DFT results

DFT (r2SCAN) predicts that osbornite (TiN) has a r2SCAN resistivity of a square wire of width 8 nm at room temperature of 21.1 μΩ cm.
DFT (r2SCAN) predicts that the Pt-Tl compound PtTl [P6/mmm] has a r2SCAN resistivity of a square wire of width 8 nm at room temperature of 12.5 μΩ cm.
DFT (r2SCAN) gives lanthanum niobium nitride (La3Nb2N6) [I4/mmm] a r2SCAN resistivity of a square wire of width 8 nm at room temperature of 52.9 μΩ cm.
DFT (r2SCAN) predicts that Ir2ZnAl [Fm-3m] has a r2SCAN resistivity of a square wire of width 8 nm at room temperature of 13.3 μΩ cm.
DFT (r2SCAN) predicts that ε-TiH2 has a r2SCAN resistivity of a square wire of width 8 nm at room temperature of 38.5 μΩ cm.
DFT (r2SCAN) predicts that MoP [P-6m2] has a r2SCAN resistivity of a square wire of width 8 nm at room temperature of 17.2 μΩ cm.
DFT (r2SCAN) gives the Sc-Co-Al compound ScCoAl5 [P4/mmm] a r2SCAN resistivity of a square wire of width 8 nm at room temperature of 21.1 μΩ cm.
DFT (r2SCAN) gives beryllium zinc phosphide (Be2ZnP2) [P-3m1] a r2SCAN resistivity of a square wire of width 8 nm at room temperature of 118.8 μΩ cm.
DFT (r2SCAN) predicts that Mg2Ni3Be [R-3m] has a r2SCAN resistivity of a square wire of width 8 nm at room temperature of 13.5 μΩ cm.
DFT (r2SCAN) gives the Lu-Pd-Pt compound LuPd2Pt [P4/mmm] a r2SCAN resistivity of a square wire of width 8 nm at room temperature of 15.3 μΩ cm.
DFT (r2SCAN) gives Sc2PCl2 [P-3m1] a r2SCAN resistivity of a square wire of width 8 nm at room temperature of 30.7 μΩ cm.
DFT (r2SCAN) predicts that ScBeSi [P63/mmc] has a r2SCAN resistivity of a square wire of width 8 nm at room temperature of 25.6 μΩ cm.
DFT (r2SCAN) gives BaIr2BP [P4/nmm] a r2SCAN resistivity of a square wire of width 8 nm at room temperature of 60.0 μΩ cm.
DFT (r2SCAN) gives LaRuSiH [P4/nmm] a r2SCAN resistivity of a square wire of width 8 nm at room temperature of 80.8 μΩ cm.
DFT (r2SCAN) predicts that CaNiBN [P4/nmm] has a r2SCAN resistivity of a square wire of width 8 nm at room temperature of 55.7 μΩ cm.
DFT (r2SCAN) gives Sc3Sb2S [P-3m1] a r2SCAN resistivity of a square wire of width 8 nm at room temperature of 55.9 μΩ cm.
DFT (r2SCAN) predicts that lithium zinc germanide (LiZnGe) [P-6m2] has a r2SCAN resistivity of a square wire of width 8 nm at room temperature of 34.6 μΩ cm.
DFT (r2SCAN) predicts that calcium iridium silicide (CaIr2Si2) [I4/mmm] has a r2SCAN resistivity of a square wire of width 8 nm at room temperature of 24.8 μΩ cm.
DFT (r2SCAN) predicts that ZrNbGe2Sb2 [P4mm] has a r2SCAN resistivity of a square wire of width 8 nm at room temperature of 49.3 μΩ cm.
DFT (r2SCAN) predicts that tantalum phosphide (TaP) [P-6m2] has a r2SCAN resistivity of a square wire of width 8 nm at room temperature of 36.7 μΩ cm.
DFT (r2SCAN) gives the Sc-Mg-Sn compound ScMgSn [I4/mmm] a r2SCAN resistivity of a square wire of width 8 nm at room temperature of 40.8 μΩ cm.
DFT (r2SCAN) predicts that cesium rhodium phosphide (CsRh2P2) [I4/mmm] has a r2SCAN resistivity of a square wire of width 8 nm at room temperature of 27.6 μΩ cm.
DFT (r2SCAN) gives B2 ThTe a r2SCAN resistivity of a square wire of width 8 nm at room temperature of 15.9 μΩ cm.
DFT (r2SCAN) predicts that the Y-Cd-Sn compound YCdSn [I4/mmm] has a r2SCAN resistivity of a square wire of width 8 nm at room temperature of 36.2 μΩ cm.